First-principles data

formula; space group; system; theory; remark; tungsten-183 principal hyperfine parameter of least magnitude [MHz]; tungsten-183 principal hyperfine parameter (middle by magnitude) [MHz]; tungsten-183 hyperfine interaction tensor eigenvalue of greatest magnitude [MHz]
InGaZnO4; P2/m; W on Ga's site, Ga and Zn ordered in rows, charge +1, spin 1, about Cs symmetry, nucleus: W with 5 O at 1.88 to 2.14 Å, part of the defect and with the most spin; DFT-HSE06; "transition-metal guests' couplings missed their lab check; much of the isotropic part may be the PAW potential's error; the PAW potential made test molecules' isotropic parts too large; the orbital term is left out, and may be large; the isotropic part lacks core polarization; in a test radical the isotropic part was over 25% off the all-electron value"; -126; -171; -177